We ran DFT-r2SCAN on GaNd₃O₆ in Cmc2₁, No. 36 and found that its lattice vibrational free energy at 50 K is 57 meV/atom, its lattice vibrational free energy at 100 K is 55 meV/atom, its lattice vibrational free energy at 200 K is 45 meV/atom, its lattice vibrational free energy at 298 K is 26 meV/atom, its lattice vibrational free energy at 600 K is -70 meV/atom and its lattice vibrational free energy at 1000 K is -254 meV/atom.
We ran DFT-r2SCAN on Cr₁₂Ga₂Zn₃S₂₄ in I4̄m2, No. 119 and found that its lattice vibrational free energy at 50 K is 47 meV/atom, its lattice vibrational free energy at 100 K is 45 meV/atom, its lattice vibrational free energy at 200 K is 34 meV/atom, its lattice vibrational free energy at 298 K is 13 meV/atom, its lattice vibrational free energy at 600 K is -90 meV/atom and its lattice vibrational free energy at 1000 K is -284 meV/atom.
When theta-Al₂O₃ is calculated with DFT-r2SCAN, the lattice vibrational free energy at 50 K is 93 meV/atom, the lattice vibrational free energy at 100 K is 93 meV/atom, the lattice vibrational free energy at 200 K is 89 meV/atom, the lattice vibrational free energy at 298 K is 80 meV/atom, the lattice vibrational free energy at 600 K is 23 meV/atom and the lattice vibrational free energy at 1000 K is -105 meV/atom.
When CrGa₂InS₆ in C2/c, No. 15 is calculated with DFT-r2SCAN, the lattice vibrational free energy at 50 K is 41 meV/atom, the lattice vibrational free energy at 100 K is 38 meV/atom, the lattice vibrational free energy at 200 K is 23 meV/atom, the lattice vibrational free energy at 298 K is -2 meV/atom, the lattice vibrational free energy at 600 K is -119 meV/atom and the lattice vibrational free energy at 1000 K is -333 meV/atom.